Simulation summary

An In atom (neighbours O at 2.08, 2.10, 2.10, 2.20, 2.25 and 2.26 Å; nearest metal Ga at 2.99 Å; 6.74 Å from the defect) at an O vacancy holding one H (charge 0; as H on metal; the missing O was bonded to 1 In, 2 Ga and 1 Zn; nearest metals Ga at 1.8 Å, Ga at 2.2 Å, In at 2.4 Å, Zn at 2.9 Å and Ga at 3.6 Å) in amorphous In-Ga-Zn oxide (In:Ga:Zn = 2:3:1) was studied in HSE06 on r²SCAN geometries (remark: not checked against measurements; a learned potential made the glass; it may ionize in a larger cell; this method's Ga and In couplings were 30 to 70% too small in two measured radicals; the isotropic part lacks core polarization; this form is never the stable one in HSE06), where its Fermi contact term for ¹¹⁵In equals 161 MHz, its smallest-magnitude eigenvalue of the In-115 hyperfine matrix equals 159 MHz, its intermediate-magnitude principal value of the ¹¹⁵In hyperfine tensor equals 159 MHz and its strongest principal hyperfine coupling to the indium-115 nucleus equals 166 MHz.
Within LAK on r²SCAN geometries, an In atom (neighbours O at 2.09, 2.14, 2.14, 2.17 and 2.26 Å; nearest metal Ga at 3.07 Å; 6.3 Å from the defect) at an O vacancy holding one H (charge 0; as H on metal; the missing O was bonded to 2 In and 2 Ga; nearest metals Ga at 1.8 Å, In at 2.0 Å, In at 2.3 Å, Ga at 2.5 Å and Ga at 3.7 Å) in a-In-Ga-O (cation ratio In:Ga = 1:2) (remark: not checked against measurements; a learned potential made the glass; it may ionize in a larger cell; the isotropic part lacks core polarization; this form is never the stable one in HSE06) is found to have a Fermi contact term for ¹¹⁵In of 43.6 MHz, a smallest-magnitude eigenvalue of the In-115 hyperfine matrix of 42.7 MHz, an intermediate-magnitude principal value of the ¹¹⁵In hyperfine tensor of 43.3 MHz and a strongest principal hyperfine coupling to the indium-115 nucleus of 44.9 MHz.